Computed values

compound; symmetry; case; method; E_vac − E_VBM [eV]
LiH; Fm-3m; (110) surface, 5.7 Å film; PBE; 4.51
rhombohedral ordered Ge0.25Si0.75; R3m, rhombohedral; (11-20) surface plane, d_slab = 15.5 Å, hydrogen termination; PBE; 4.51